DFT-PBEsol gives a substitutional germanium impurity at the aluminum site (Ge(Al)) in TiMo6Al in Pm-3 (sublattice concentration 1/4) a substitution energy of 0.2 eV. DFT-PBEsol gives Ti2CO in I41/amd a second-order elastic constant C33 of 429.6 GPa, a second-order elastic constant C44 of 139.8 GPa, a Poisson's ratio (Voigt–Reuss–Hill average) of 0.221, a longitudinal sound speed in the polycrystalline material of 9.418 km s⁻¹, a polycrystalline shear wave velocity of 5.638 km s⁻¹ and a Debye temperature from elastic constants of 869.9 K. DFT-r2SCAN predicts that a neutral vacancy on the selenium sublattice (V(Se)) in CdZn3S3Se in Pma2 (supercell of 32 atoms) has an average nearest-neighbor outward relaxation at the defect site of -0.291 angstrom and a maximum host-atom displacement of 0.963 angstrom. HISS gives Fe substituting for Pt (13-fold site) in Mg5Pt6Al in Immm (1 in 12) a DOS within ~0.4 eV of EF of 0.190 states/eV per atom, an electron spin polarization in an energy window around EF of -6.85 %, a total spin moment ms of the cell of 2.874 μB and a largest atomic spin magnetic moment of 3.240 μB. PET-OMat-S (machine-learned potential) predicts that Ag substituting for Mg (site 1 of 4) in Mg9In2Sn in P4/mmm (1 in 36) has a substitution energy of -0.1 eV. DFT-PBEsol gives K substituting for Ta in Zn3Ta2O8 in C2/c (1 in 4) a theoretical gap between the highest occupied and lowest unoccupied levels of 0.000 eV. DFT-r2SCAN gives a substitutional palladium impurity at the copper site (Pd(Cu)) in BaNiCu2 in R-3m (sublattice concentration 1/16) a lattice parameter along the a axis of 4.191 angstrom, a lattice constant c of 16.32 angstrom, a mean dopant-site bond length (CN = 6) of 2.530 angstrom and a change in cell volume per atom of 0.562 %. DFT-PBEsol gives Ru5Pt2(010) surface in Immm (3.8 Å thick film) a DOS within ~0.2 eV of EF of 1.662 states/eV per atom. PET-OMat-S (machine-learned potential) gives a neutral vacancy on the hydrogen sublattice (V(H)) in CaCdPH in P63mc (relative to the pure elements, supercell of 32 atoms) a defect formation enthalpy ΔHf of 0.6 eV. r²SCAN+rVV10 gives a neutral F interstitial in InMnVF6 in P312 (27-atom cell, from the pure elements) (remark: doubtful: it includes the strain energy of another functional's geometry) a defect formation enthalpy ΔHf of -3.3 eV. HSE12s gives NaLiB12C2 in Pm a harmonic mean of the directional hole effective masses of 0.430 mₑ and a ΔE_mix vs. Amm2 LiB6C and Amm2 NaB6C of 0.558 meV atom⁻¹. DFT-HSE06 gives a substitutional tungsten impurity at the niobium site (W(Nb)) in NbPd2 in Immm (11.1% W substitution) a DOS within ~0.4 eV of EF of 0.481 states/eV per atom. DFT-r2SCAN gives V2Ti2O7 in P-1 a magnetic moment per atom of 0.4 μB per atom. DFT-r2SCAN predicts that V3AgS6 in R-3 has a minimum optical phonon frequency ω_min at the Γ point (imaginary modes negative) of -54.15 cm-1. DFT-HSE06 predicts that a substitutional aluminum impurity at the gallium site (Al(Ga)) in Ni2GaO4 in I41/amd (sublattice concentration 1/4) (remark: doubtful: it includes the strain energy of another functional's geometry) has a substitution energy of -2.7 eV. rMS-RPBEl gives Rb2Te5 in C2/m (remark: doubtful: it includes the strain energy of another functional's geometry) a formation energy from the elements of -0.6 eV/atom. HISS gives Ba5Pd2Sn in Fmmm a theoretical gap between the highest occupied and lowest unoccupied levels of 0.000 eV. r²SCAN+SOC predicts that a neutral Si vacancy in ZrNiSi in Pnma (24-atom cell, from the pure elements) has a defect formation enthalpy ΔHf of 3.7 eV. DFT-r2SCAN gives a thin (010)-oriented layer of Co5NiGa6 (thickness ≈ 12 Å, indexed as {110} in the underlying cubic cell, Ru substituted for the outermost Co) a theoretical VBM–CBM gap of 0.0 eV. TM gives a neutral Y vacancy (next to 2 Se and 4 Si) in Y2SiSe in P4/mmm (32-atom cell) a DOS within ~0.4 eV of EF of 0.355 states/eV per atom. DFT-PBEsol gives Ca3PdZn8 in C2/m (remark: doubtful: it relaxed to a cell whose proportions differ from the given one's by over 8%) a volume of 18 Å^3/atom. DFT-r2SCAN predicts that CaLa2Zn3 in P4/mmm has a second-order elastic constant C33 of 68.02 GPa, a second-order elastic constant C44 of 30.16 GPa, a Poisson's ratio (Voigt–Reuss–Hill average) of 0.258, a longitudinal sound speed in the polycrystalline material of 3.716 km s⁻¹, a polycrystalline shear wave velocity of 2.122 km s⁻¹ and a Debye temperature from elastic constants of 237.3 K. DFT-PBEsol gives ZrNbCGe in P-3m1 a DOS within ~0.2 eV of EF of 0.369 states/eV per atom, a G_Hill of 104.3 GPa, an E_VRH of 262.2 GPa, a second-order elastic constant C11 of 289.8 GPa, a second-order elastic constant C12 of 114.4 GPa and a second-order elastic constant C13 of 130.2 GPa. HSEsol gives a substitutional titanium impurity at the niobium site (Ti(Nb)) in Nb2Rh9Zn in P4/mmm (12.5% Ti substitution) a DOS within ~0.4 eV of EF of 0.503 states/eV per atom.